With binary-encounter-Bethe (BEB) theory on G0W0 levels//ωB97X-D3(BJ), we obtain for gaseous ZrCp(OH)3 (name: (cyclopentadienyl)trihydroxozirconium) (remark: not checked against measurements) an electron-impact total ionization cross section (TICS) at 10 eV of 0.260 Å², an electron-impact total ionization cross section (TICS) at 12 eV of 1.18 Å², an electron-impact total ionization cross section (TICS) at 15 eV of 3.66 Å², an electron-impact total ionization cross section (TICS) at 20 eV of 8.39 Å², an electron-impact total ionization cross section (TICS) at 30 eV of 15.2 Å² and an electron-impact total ionization cross section (TICS) at 50 eV of 21.2 Å². With binary-encounter-Bethe (BEB) theory on Hartree-Fock orbitals with an ωB97M-V threshold, we obtain for gaseous ScOF (name: fluorooxoscandium) (remark: not checked against measurements) an electron-impact total ionization cross section (TICS) at 10 eV of 0.00152 Å², an electron-impact total ionization cross section (TICS) at 12 eV of 0.310 Å² and an electron-impact total ionization cross section (TICS) at 15 eV of 1.01 Å².